Computed values

Mo(110) with adsorbed MoHCl4
functional: r²SCAN+rVV10//rev-vdW-DF2
remark: the same calculation in rev-vdW-DF2 missed its lab check; some starts fell apart, so it may be short-lived
formation energy (against Mo(s), HCl(g) and H2(g)): -6.39 eV

copper vacancy on the (311) face of fcc copper, in a larger cell of 165 sites, ideal cut
functional: r2SCAN meta-GGA
remark: not checked against measurements
formation energy (against the bulk): 0.30 eV